Task: estimate the PBEsol on HSE06 geometries result for a hafnium monovacancy neighboring a substitutional titanium impurity at the hafnium site (VHf–TiHf) in hafnon (HfSiO4) (-1 charge state, S = 1/2, symmetry close to C1) (remark: this charge is never the stable one).
Answer: sum of Hf atomic spin populations -0.01 electrons, sum of O atomic spin populations 1.01 electrons, sum of Si atomic spin populations -0.01 electrons and sum of Ti atomic spin populations 0.00 electrons

Q: What does DD-PBE0 on HSE06 geometries give for a substitutional yttrium impurity at the hafnium site (YHf) in HfZrO4 (Pc, #7) (polar orthorhombic phase, Hf/Zr in alternating (001) planes, q = +1, S = 1, approx. C1 symmetry) (remark: a lower, rearranged state exists; the defect's images may have set the spin's place)?
A: The sum of Hf atomic spin populations is -0.04 electrons, the sum of O atomic spin populations is 2.07 electrons, the sum of Y atomic spin populations is 0.00 electrons and the sum of Zr atomic spin populations is -0.04 electrons.

Task: estimate the PBEsol on HSE06 geometries result for a substitutional mercury impurity at the hafnium site (HgHf) in monoclinic HfO2 (P2_1/c, #14) (-3 charge state, S = 1/2, symmetry close to C1) (remark: this charge is never the stable one).
Answer: sum of Hf atomic spin populations 0.14 electrons, sum of Hg atomic spin populations 0.39 electrons and sum of O atomic spin populations 0.47 electrons